First-principles data

compound, case, method, remark, vertical -1 → -2 transition level above the valence band maximum of orthorhombic Hf0.5Zr0.5O2 [eV], Franck-Condon relaxation energy in charge state -2 after the vertical transition from -1 [eV], vertical -2 → -1 transition level above the valence band maximum of orthorhombic Hf0.5Zr0.5O2 [eV], Franck-Condon relaxation energy in charge state -1 after the vertical transition from -2 [eV], ΔQ = (Σ mi ΔR_i²)^½ between charge states -1 and -2 [amu^½ Å]
substitutional Si on the Hf site near the interface of orthorhombic Hf0.5Zr0.5O2(100) on amorphous SiO2, "depth 6.3 Å in o-Hf0.5Zr0.5O2 (from interface 1), 7-fold O-coordinated site", HSE06, one site in one model; a metastable level; this method missed its lab check, 5.91, 1.01, 3.52, 1.39, 2.7